crystal & symmetry & functional & E_form [eV/atom] \\
\hline
tetragonal SrNi2As2 (strontium nickel arsenide) & P4/nmm & r2SCAN meta-GGA & -0.70 \\
CaLaRhCu & Amm2 & r2SCAN meta-GGA & -0.39 \\